Calculated properties

Within HSE06 on r2SCAN+rVV10 geometries, a free-standing (110) film of 4 cation layers cut from rutile (P42/mnm) TiO2 (2×1 cell, with 2 × (O added as a peroxide) on each face per 38 Å² cell) (remark: not checked against measurements; these methods wrongly put other TiO2 phases below rutile) is found to have an energy above the bulk rutile polymorph (P42/mnm) plus free O₂ at 0 K of 446.7 meV per cation.